DFT results

When Ti4V4C3N (I4mm, #107) is calculated with MACE-MPA-0 (machine-learned potential), the elastic constant C44 is 117.6 GPa, the Poisson's ratio (Hill average) is 0.267, the longitudinal speed of sound in a polycrystal is 8.667 km/s, the transverse speed of sound in a polycrystal is 4.890 km/s and the elastic Debye temperature is 718.8 K. We ran r2SCAN on KAlSeTe (I212121, #24) (+3.6% [010] uniaxial strain) and found that its volume is 32.9 Å³/atom. When Zr2TiO (C2/c, #15) is calculated with SevenNet-l3i5 (machine-learned potential), the formation energy is -1.36 eV/atom. When InGaAl2P4 (Amm2, #38) (+0.5% isotropic strain within the (001) plane) is calculated with TASK, the calculated band gap is 2.20 eV.